Computed values

hafnon (HfSiO4), La-N pair (La_Hf–N_O), in its lowest form at each charge / DD-r2SCAN (remark: the supercell may bias an open shell's anisotropy; not checked against measurements) / lowest principal elastic dipole moment at charge 0 (positive sign: defect expands the lattice) 28.1 eV / P2 (q = 0), elastic dipole tensor eigenvalue with P1 ≤ P2 ≤ P3 (positive for expansion) 29.9 eV / maximum eigenvalue of the elastic dipole tensor Pij for q = 0 (positive = expansive) 35.4 eV
zircon-type ZrSiO4, N-P pair (N_O–P_Si), in its lowest form at each charge / HSE06 (remark: the supercell may bias an open shell's anisotropy; not checked against measurements) / P_min (q = +1, EF at VBM), lowest principal value of the elastic dipole tensor Pij (P > 0 for expansion) -2.2 eV / middle principal elastic dipole moment at charge +1, Fermi level at VBM (sign convention: positive expands the crystal) 0.0 eV / highest elastic dipole principal value for the defect with charge +1, Fermi level at the top of the valence band (expansion positive) 3.3 eV
cassiterite (SnO2), Cr incorporated on the Sn sublattice, in its lowest form at each charge / r²SCAN (remark: the supercell may bias an open shell's anisotropy; not checked against measurements) / P_min (q = -1, EF at VBM), lowest principal value of the elastic dipole tensor Pij (P > 0 for expansion) -7.1 eV / middle principal elastic dipole moment at charge -1, Fermi level at VBM (sign convention: positive expands the crystal) -5.5 eV / highest elastic dipole principal value for the defect with charge -1, Fermi level at the top of the valence band (expansion positive) -3.7 eV
4H-SiC, Mg-O pair (Mg_Si–O_i), in its lowest form at each charge / DD-r2SCAN (remark: not checked against measurements) / P_min (q = -2, EF at VBM), lowest principal value of the elastic dipole tensor Pij (P > 0 for expansion) 15.4 eV / middle principal elastic dipole moment at charge -2, Fermi level at VBM (sign convention: positive expands the crystal) 24.4 eV / highest elastic dipole principal value for the defect with charge -2, Fermi level at the top of the valence band (expansion positive) 36.8 eV